Calculated properties

rev-vdW-DF2 predicts that the reaction Rh(acac)(cod)* → Rh(CH3C(O)CHC(CH2)O)(cod)* + H* on Rh(111) precovered with 5.7 NH per nm² (1.57 nm² cell, acac: acetylacetonate, cod: 1,5-cyclooctadiene) (remark: this method missed its lab check on clean surfaces' barriers; it binds differently on the clean surface) has a transition-state energy relative to that on the clean surface, both referenced to the gas phase of 2.27 eV.